DFT results

r2SCAN+SOC predicts that the (100) surface of HfTi3P2 [I4mm] (3.6 Å film) (remark: doubtful: it includes the strain energy of another functional's geometry) has an E_surf of 2.10 J/m^2.
r2SCAN+rVV10 predicts that Rb2Ni3S4 [Fmmm] has a theoretical largest gap near E_F of 0.998 eV and a theoretical HOMO-LUMO gap of 0.998 eV.
GGA-PBEsol predicts that Pt2 Ta1 [Pnma, No. 62] has a θ_D from elastic constants of 302.4 K.
r²SCAN gives Al incorporated on the Ge sublattice (next to 1 Si and 3 Sn) in Ge2 Si5 Sn7 [R3m, No. 160] (1 in 6) a DOS within ~0.4 eV of E_F of 0.102 states/eV per atom.
vdW-DF3-opt2 predicts that a (100)-oriented surface of Mo3 Ta1 [C2/m, No. 12] (7.9 Å film) (remark: doubtful: it includes the strain energy of another functional's geometry) has an E_surf of 3.66 J/m^2.
DFT-LDA predicts that a (100)-oriented surface of ordered InGaS2.5Se0.5 [C2, No. 5] (9.3 Å film) (remark: doubtful: the cells may differ in a second way, such as a distortion that only some of them made, so their differences needn't come from the stated change) has an E_vac − E_VBM of 6.24 eV.
evGW0@r2SCAN predicts that Pt4Ag2Se5S [Cm] (remark: doubtful: the gap is so narrow that the bands may be crossed or inverted) has a theoretical band gap of 0.09 eV.
PBEsol+D3(BJ) gives a sheet of As2 Se1 Te2 [R-3m, No. 166] (1 layer) an EA of 4.14 eV.
HSE predicts that neutral O in an interstitial position in Fe1 Ga1 Ir1 [P-62m, No. 189] (27-atom cell, from the pure elements) (remark: doubtful: it includes the strain energy of another functional's geometry) has a formation energy of 0.20 eV.
rev-vdW-DF2 gives the (100) surface of Ga2SbS4 [I4/m] (10.8 Å film) (remark: doubtful: it includes the strain energy of another functional's geometry) an E_surf of 0.33 J/m^2.
DFT-LDA predicts that a (311)-oriented surface of beta1-trinickel silicide (4.2 Å film) has a workfunction of 5.06 eV.
HSE gives the (010) surface of Mg2AgInS4 [Cm] (10.1 Å film) an average nearest-neighbor distance of 2.413 Å, a film thickness measured between the outermost atomic centers of 8.812 Å and a minimum interatomic distance of 2.322 Å.
HISS predicts that Au4 Rh1 Y5 [P4/mmm, No. 123] has a theoretical band gap of 0.00 eV.
HSE predicts that Au2 Cr1 Pd1 [P4/mmm, No. 123] has an incompressibility of 136 GPa.
GGA-PBEsol predicts that Be1 Hg2 S3 [Cmc2_1, No. 36] has an incompressibility of 71 GPa.
HSE06+D3(BJ) gives S4 Sn1 Te2 Ti2 [Cm, No. 8] a V/N of 22.5 Å³/atom.
SevenNet-l3i5 (machine-learned potential) gives Ni1 Y2 Zn1 [Fm-3m, No. 225] an incompressibility of 64 GPa.
HSE predicts that S substituting for O (site 2 of 3) in Mn4SnO8 [C2/m] (1 in 16) (remark: not the ground state) has a lattice parameter a of 10.39 Å, a lattice parameter b of 5.640 Å, a unit-cell edge length c of 5.905 Å, a mean dopant–neighbour distance over the 3 closest atoms of 2.318 Å and a per-atom volume change ΔV/V_0 of 5.041 %.
HISS gives Ag2 Al1 Ba1 [P6_3/mmc, No. 194] a DOS within ~0.4 eV of E_F of 0.453 states/eV per atom.
vdW-DF predicts that the (11-20) surface of AlB3P2As2 [P3m1] (6.7 Å film) (remark: doubtful: it includes the strain energy of another functional's geometry) has an E_surf of 0.51 J/m^2.
r²SCAN predicts that a (101)-oriented surface of Ca1 Pd4 Sn2 [I4/mcm, No. 140] (8.7 Å film) has an average nearest-neighbor distance of 2.690 Å, a film thickness measured between the outermost atomic centers of 8.106 Å and a minimum interatomic distance of 2.608 Å.
r²SCAN predicts that a neutral Au-on-Rh antisite (11-fold site) in Au1 Rh4 Ti3 [R-3m, No. 166] (32-atom cell, from the pure elements) has a formation energy of 1.38 eV.
GGA-PBEsol gives a (11-20)-oriented surface of Bi2 Cs5 Cu1 [R-3m, No. 166] (6.4 Å film) an E_vac − E_VBM of 1.67 eV.
GGA-PBEsol predicts that a neutral missing Mo atom (next to 12 Al) in Al9 Mo2 Pt1 [R3, No. 146] (48-atom cell, from the pure elements) has a formation energy of 3.26 eV.